According to r2SCAN+rVV10, a (011)-oriented surface of ZnBiRbTe₃ (space group No. 63) has an E_surf of 0.4 J m-2.